Computed values

PBEsol run on Mo3SiGe5 (C2) finished: atomic volume = 14.6 Å³/atom
LDA run on Cs2AlF5 (P4/mmm) finished: theoretical band gap = 5.69 eV
WC run on VNb2TaN4 (P-6m2), W_V defect, site fraction 1/4 finished: near-Fermi-level density of states (DOS, window half-width ≈ 0.4 eV) = 0.126 states/eV per atom
HSE06 run on Mo3Mg2O8 (P6_3mc), Fe_Mg defect (4-fold site), site fraction 1/4 (remark: doubtful: it includes the strain energy of another functional's geometry) finished: substitutional energy = 2.98 eV
GAM run on HfZr2PtTe8 (P3m1), Se substituting for Te (site 3 of 8), 1 in 32 (remark: doubtful: it includes the strain energy of another functional's geometry) finished: substitutional energy = -0.63 eV
r2SCAN+SOC run on ScY4S4 (I4/m), In_Sc defect, site fraction 1/4 finished: substitutional energy = 2.06 eV
PBEsol run on IGZO (R3m), Pt_Zn defect, site fraction 1/4 (remark: doubtful) finished: theoretical largest gap near EF = 0.676 eV [measured: undoped InGaZnO4 (phase not stated): band gap 3.4 eV]
HSEsol run on thallium oxychloride, I_Cl defect in a sheet, site fraction 1/8 (remark: doubtful) finished: ionisation energy = 8.01 eV
r2SCAN run on AlV4Se8(001) (F-43m), thickness t = 15.1 Å finished: mean nearest-neighbour (NN) spacing = 2.416 Å, z_max − z_min of the slab's atomic positions = 13.38 Å, smallest interatomic separation = 2.335 Å
r2SCAN+D3(BJ) run on Cd3Mg3Se4Te2 (P3m1), As_Te defect (next to 4 Cd), site fraction 1/8 finished: substitutional energy = 1.34 eV
PBEsol run on AlCuCe (P-62m), neutral V_Cu defect (next to 3 Al and 6 Ce), 27-atom simulation cell finished: average outward breathing displacement of the defect's nearest neighbours = -0.066 Å, maximum change in position of a host atom = 0.255 Å
SOGGA11 run on Ti2NbMo5 (I4/mmm), neutral Mo vacancy (next to 2 Mo, 2 Nb and 4 Ti), 32-atom cell, from the pure elements (remark: doubtful: it includes the strain energy of another functional's geometry) finished: ΔEf = 2.00 eV
HISS run on Ga3In3STe5 (Cm), nanosheet, 2 layers thick finished: theoretical lowest direct bandgap = 1.899 eV, hole effective mass mh* harmonically averaged over directions = 0.767 m_0
LDA run on rock-salt thulium monosulfide(001), thickness t = 5.5 Å (remark: doubtful: the average over energy may be far from the value at the Fermi level itself, and can even change the other way) finished: near-Fermi-level density of states (DOS, window half-width ≈ 0.2 eV) = 7.744 states/eV per atom
revTPSS run on In3PtMg12 (P4/mmm), Sn_In defect (site 2 of 2), site fraction 1/6 finished: near-Fermi-level density of states (DOS, window half-width ≈ 0.4 eV) = 0.408 states/eV per atom
HSE06 run on GaNi2La, slab cut parallel to the (10-10) plane, thickness t ≈ 11 Å (ordered-cell indices), Lu substitution at the outermost La sites finished: workfunction = 3.82 eV
HSE06 run on Al3Cu2NiHfSc2(010) (Amm2), thickness t = 12.0 Å (remark: doubtful: it includes the strain energy of another functional's geometry) finished: specific surface energy = 1.81 J/m²
LDA run on AlSc2Y3N6 (C2/m) (remark: doubtful: it includes the strain energy of another functional's geometry) finished: ΔEf = -2.00 eV/atom
r2SCAN run on Cd2Ta8C4AsP (Imm2) finished: atomic volume = 14.8 Å³/atom
PBEsol run on InZn2La4(0001) (R-3m), thickness t = 8.4 Å finished: specific surface energy = 0.80 J/m²
PET-OMat-S (machine-learned potential) run on BiAu2Sr2 (Cmmm) (remark: without LO-TO splitting) finished: ω_max(Γ) = 125 cm⁻¹
r2SCAN run on Sb4SeTe5 (R3m), Ge_Sb defect (site 2 of 4), site fraction 1/16 (remark: doubtful: it includes the strain energy of another functional's geometry) finished: substitutional energy = 0.39 eV
PBEsol run on CsCO3 (R-3c) finished: K0 = 13 GPa
HSE06 run on AlCo2Zr2(100) (P4/mbm), thickness t = 6.9 Å finished: workfunction = 3.40 eV
HSE06 run on InCu4Ca (F-43m), Zr_Ca defect, site fraction 1/4 finished: near-Fermi-level density of states (DOS, window half-width ≈ 0.4 eV) = 0.280 states/eV per atom
LDA run on Zn2SrP2 (I4/mmm), Ag_Zn defect, site fraction 1/10 (remark: doubtful: it includes the strain energy of another functional's geometry) finished: substitutional energy = 0.65 eV
r2SCAN-L run on Heusler Ni2LiGe finished: near-Fermi-level density of states (DOS, window half-width ≈ 0.4 eV) = 0.592 states/eV per atom
r2SCAN run on FeZr6Sb2 (P-62m), Ti_Zr defect (13-fold site), 2.78% Ti-doped finished: lattice parameter a = 7.804 Å, c = 3.612 Å, average nearest-neighbor distance at the 13-coordinate dopant site = 3.202 Å, change in average atomic volume = -0.366 %
HSE06 run on GaNiRuV (I-4m2) finished: theoretical band gap = 0.00 eV
r2SCAN+D4 run on K2CsBr3(010) (Immm), thickness t = 6.9 Å finished: specific surface energy = 0.12 J/m²
PBEsol run on InAl2As3 (Cc), (010) surface, 18.5 Å film finished: specific surface energy = 0.69 J/m²
r2SCAN run on AlIn3Sc4N8 (Pm) finished: lattice parameter a = 5.525 Å, lattice constant b = 3.194 Å, c = 10.57 Å